Computed values

[ωB97X-D3(BJ)] gaseous SiCl2BrI⁺, doublet, cation of: bromodichloroiodosilane: Cl-Si-I angle = 112 degrees
[ωB97M-V without VV10//ωB97X-D3(BJ)] gaseous IrCp(C2H4)(CO), name: carbonyl(cyclopentadienyl)(ethylene)iridium (remark: not checked against measurements): mean static electronic polarizability = 18.7 Å³
[PBEsol on r²SCAN geometries] an extra K atom in amorphous SiOₓ with x = 1.5, charge +1, Fermi level at mid-gap, mean over cells' lowest sites (remark: not checked against measurements; the glass is a bond-switching model): solution energy (against bulk K) = -1.48 eV, solution energy (against a free K atom) = -2.40 eV
[a collision-limit estimate on ωB97M(2)//PBE0-D3(BJ)] gas-phase reaction Ga(iPr-fmd) → Ga + iPr-fmd, iPr-fmd: N,N'-diisopropylformamidinato (remark: not checked against measurements): log10 of an upper bound on the high-pressure rate constant in s⁻¹ (200 °C) = -22.7, log10 of an upper bound on the high-pressure rate constant in s⁻¹ (300 °C) = -15.7, log10 of an upper bound on the high-pressure rate constant in s⁻¹ (400 °C) = -10.8
[PBE0-D3(BJ)//ωB97X-D3(BJ)] F⁻ production by DEA to gas-phase LuF3 with LuF2 as the neutral fragment (remark: not checked against measurements): thermochemical threshold energy at 0 K = 3.04 eV
[r²SCAN ΔSCF on HSE06 geometries] GeO2 on Ge(001) (model 2), Ge atom (bonded to 3 O at 1.72 to 1.95 Å and 1 Ge at 2.44 Å; 0.0 Å from the defect's centre; 0.2 Å into the amorphous GeO2 from the interface) at a Ge dangling bond (backed by two O and one Ge) (charge +1; 0.2 Å into the amorphous GeO2 from the interface) in a stack (remark: atoms' shifts narrowly missed their lab check; one small model of the interface): core-level Ge 2p binding-energy shift (relative to the same atom without the defect) = 0.98 eV
[r²SCAN+rVV10] BuSH adsorbed on a free monolayer of MoS2, non-dissociative adsorption, θ = 0.72 nm⁻² (remark: not checked against measurements): adsorption energy (negative if bound) = -0.48 eV
[r²SCAN on r²SCAN+rVV10 geometries] NH2/H-terminated AlN(10-10) (one NH2 on each top-layer Al, one H on each top-layer N), C atom (in C9H24HfN3; bonded to 3 H and C; one of 3 alike) of the adsorbed product of the step N-H* + Hf(NEtMe)4 → N-Hf(NEtMe)3* + HNEtMe, at a coverage of 1.08/nm² (remark: the product may have lower forms): Bader charge of C (ground state) = 0.00 e, Bader charge of C (with the core hole, counting its charge) = -1.12 e, adsorbate's gain of Bader electrons with the core hole (which overstates the charge transfer) = 0.11, range of the initial-state C 1s shifts over the like atoms (highest less lowest) = 0.14 eV